DFT results

In4BAs3Sb2 (Cm) (+1% biaxial strain in the (001) plane) was studied in GGA-PBEsol, where its total energy per atom referenced to zero strain equals 1.548 meV/atom and its mean in-plane normal stress in the tension-positive convention equals 0.952 GPa.